formula  symmetry  theory  volume-specific absorption cross-section σ_abs/V of a small sphere in H₂O (400–700 nm) [μm²/μm³]  volume-specific absorption cross-section σ_abs/V of a small sphere in H₂O (700–1350 nm) [μm²/μm³]
orthorhombic VMoRuPt  Pmmm  r2SCAN  8.1  3.5